alpha-MnSO4, -1.2% biaxial strain in the (001) plane by PBEsol => magnetic moment 0.83 Bohr magnetons per atom
tetragonal Pt2Mo3W3 (P-4m2), -1.2% biaxial strain in the (001) plane by r2SCAN => electronic DOS in a window of about ±0.2 eV centered on the Fermi energy 0.750 states/eV per atom, energy relative to the unstrained structure 4.132 meV per atom, mean in-plane stress σ∥ (positive = tensile) -3.291 GPa
tetragonal Ru3MnW2 (P4/mmm) by PBEsol (remark: not the ground state) => electronic DOS in a window of about ±0.2 eV centered on the Fermi energy 0.990 states/eV per atom, spin polarization ratio near the Fermi energy 0.88 %, MAE (positive for easy axis) 0.026 meV per atom, magnetocrystalline anisotropy energy density (positive for an easy axis) 0.305 MJ/m³, orbital contribution to the magnetic moment of the most magnetic element 0.009 μ_B
monoclinic Na3Cs2Br5 (C2/m) by PET-MAD-S 1.6+D3(BJ) (machine-learned potential) => Voigt–Reuss–Hill shear modulus 8.50 GPa, Hill-averaged Young's modulus 21.99 GPa, Poisson's ratio νH in the Hill approximation 0.293, polycrystalline longitudinal elastic wave velocity vl 2.845 km/s, vt (polycrystal) 1.540 km/s, θD^el 157.9 K
rhombohedral Sn2TaS6 (R-3) by PET-OMat-S (machine-learned potential) (remark: doubtful: it includes the strain energy of another functional's geometry) => E_form -0.56 eV atom⁻¹
trigonal Pt3Ti2ZrSi3 (P3m1) by PET-OMat-S+D3(BJ) (machine-learned potential) (remark: without LO-TO splitting) => highest phonon wavenumber at q = 0 (without LO–TO splitting) 347 cm⁻¹
trigonal Co3Ru6Mo (P3m1) by HSE06 => calculated energy band gap 0.00 eV
cubic NiTi7 (Im-3m) by BEEF-vdW => electronic DOS in a window of about ±0.2 eV centered on the Fermi energy 2.090 states/eV per atom, Voigt–Reuss–Hill shear modulus 25.69 GPa, Hill-averaged Young's modulus 71.71 GPa, C11 129.4 GPa, C12 107.0 GPa, C44 44.37 GPa
rock-salt GaTe, +1.5% uniaxial strain along [001] by PBEsol => electronic DOS in a window of about ±0.2 eV centered on the Fermi energy 0.398 states/eV per atom, average Fermi velocity 11.38 10⁵ m/s, energy relative to the unstrained structure 0.918 meV per atom, σ (uniaxial, tension positive) 1.087 GPa
tetragonal GaNi2W (P4/mmm) by PBEsol => C13 192.1 GPa, C33 256.1 GPa, C44 138.3 GPa, Poisson's ratio νH in the Hill approximation 0.325, polycrystalline longitudinal elastic wave velocity vl 5.246 km/s, vt (polycrystal) 2.669 km/s
orthorhombic Al3Mn3SiGe2 (Aem2) by r2SCAN => atomic volume 12.5 Å3/atom
orthorhombic Sn2Nb (Fddd), at 3 GPa by PBEsol => calculated energy band gap 0.00 eV [lab value: Sn2Nb (Fddd) at ambient pressure: band gap 0 eV (a metal, no gap)]
chalcopyrite AgGaSe2 (I-42d), +2.25% shear strain between [110] and [001] by HSE06 => me* 0.12 m0
Mg3Cd2Zn3S8 (Cm), at 12 GPa by PBEsol => atomic volume 19.0 Å3/atom
cubic AgCo2Nb (Pm-3m) by PBEsol => R at 589 nm 63.75 %, extinction coefficient k at 589 nm 4.293, optical constant n at 193 nm 1.139
GaMo2C MAX phase (P63/mmc) by PBEsol+DMFT => largest screened d-shell local moment in the paramagnetic phase 0.107 μ_B, maximum short-time (τ = 0) d-shell moment 1.748 μ_B, quasiparticle mass renormalization 1.099
Ca3HfMn2O9 (P-3m1), on the lattice of Sr3HfMn2O9 by SCAN0 => calculated minimum direct energy gap 4.400 eV, maximum local spin moment 2.870 μ_B
monoclinic C10H6O6 (C2/c) by r2SCAN+rVV10 => me* 3.34 m0
ReMoSe4 (Cmm2) by SCAN+rVV10 => electronic DOS in a window of about ±0.2 eV centered on the Fermi energy 0.404 states/eV per atom
trigonal PtRbO6I (P-31m) by LDA (remark: doubtful: it includes the strain energy of another functional's geometry) => energy difference ΔE with respect to the P312 ordered configuration 141.7 meV per atom
Pb2ZnWO6 (Fm-3m) by r2SCAN => atomic volume 12.8 Å3/atom
triclinic C4H6N4O3S2 (P-1), -1.5% biaxial strain in the (100) plane by HSE06+D3(BJ) => calculated minimum direct energy gap 4.508 eV
Mg2PtGaO6 (R3) by SevenNet-l3i5 (machine-learned potential) => atomic volume 10.6 Å3/atom
C3H3BrN2O3 (P21/m) by rVV10 => me* 4.12 m0
trigonal Pb2BaTe3 (P-3m1), -0.5% biaxial strain in the (0001) plane by AM05 => hole eff. mass (directional harmonic avg.) 0.273 m0, energy relative to the unstrained structure 0.329 meV per atom, mean in-plane stress σ∥ (positive = tensile) -0.247 GPa
monoclinic Hg5Mg2STe6 (Cm) by PET-MAD-S 1.6 (machine-learned potential) (remark: without LO-TO splitting) => highest phonon wavenumber at q = 0 (without LO–TO splitting) 326 cm⁻¹
tetragonal Bi2GdO4Cl (P4/mmm), -1% biaxial strain in the (001) plane by AM05+U => magnetic moment 0.88 Bohr magnetons per atom
tetragonal RbCs3Se2 (P-4m2) by PBEsol => me* 0.32 m0
rhombohedral Pb2GaNiO6 (R3) by AM05 => electronic DOS in a window of about ±0.2 eV centered on the Fermi energy 0.328 states/eV per atom, spin polarization ratio near the Fermi energy 6.29 %, maximum local spin moment 1.511 μ_B
chalcopyrite CdSiAs2, at 2 GPa by SCAN+rVV10 => atomic volume 23.0 Å3/atom
orthorhombic VTi3O8 (C222), -1.5% biaxial strain in the (100) plane by PET-OMat-S (machine-learned potential) => atomic volume 11.5 Å3/atom
TiPtPb (F-43m) by LDA => atomic volume 19.8 Å3/atom